Computed values

r2SCAN+rVV10 run on MnRh₂Ga(110) (Fm3̄m), 10.6 Å thick layer finished: workfunction = 4.70 eV
r2SCAN+SOC run on Heusler HfNi₂Al (Fm3̄m) finished: N(E) within ~0.4 eV of EF = 0.640 states/eV per atom
MS-PBEl run on V₂CoPd (P4/mmm) finished: N(E) within ~0.2 eV of EF = 0.971 states/eV per atom, Fermi velocity averaged over the Fermi surface = 3.502 10⁵ m/s
HSE run on Sn₂Te₅(010) (C2/m), 10.7 Å thick layer finished: calculated Eg^dir = 0.878 eV